Calculated properties

A sheet of Mo5Se8Te2 (Cm) (1 layer) was studied in DFT (LDA) (remark: doubtful: it includes the strain energy of another functional's geometry), where its ΔEf equals -0.5 eV atom⁻¹.